| Crystal | Case | Theory | Remark | Result |
|---|---|---|---|---|
| BH2Cl on W(110) | - | rev-vdW-DF2 | - | d_min(B–W), adsorbate B to surface W 2.28 Å; d_min(H–W), adsorbate H to surface W 1.96 Å; d_min(Cl–W), adsorbate Cl to surface W 2.55 Å; longest B–H bond in the adsorbed species 1.29 Å; d_B–Cl of the adsorbed species 1.89 Å |
| non-crystalline In-Zn oxide of metal composition In:Zn = 1:5 | Zn atom (neighbours O at 1.89, 1.92 and 1.96 Å; nearest metal Zn at 2.75 Å; 1.67 Å from the defect) at an O vacancy (charge +1; the missing O was bonded to 1 In and 3 Zn; nearest metals Zn at 1.3 Å, Zn at 1.7 Å, Zn at 2.3 Å, In at 2.6 Å and Zn at 3.3 Å) | r2SCAN | not checked against measurements; a learned potential made the glass; it may ionize in a larger cell; the isotropic part lacks core polarization; this form is never the stable one in HSE06 | isotropic ⁶⁷Zn hyperfine coupling constant 187 MHz; smallest-magnitude ⁶⁷Zn A-tensor principal component 177 MHz; intermediate-magnitude ⁶⁷Zn A-tensor principal component 178 MHz; principal ⁶⁷Zn HFCC (largest in magnitude) 207 MHz |